Nb2O8TiZn in P2, monoclinic, neutral titanium-on-niobium antisite defect (TiNb) (6-fold site), pure-element reservoirs, 24-atom supercell / r2SCAN+D3(BJ)-ATM / formation energy: 1.28 eV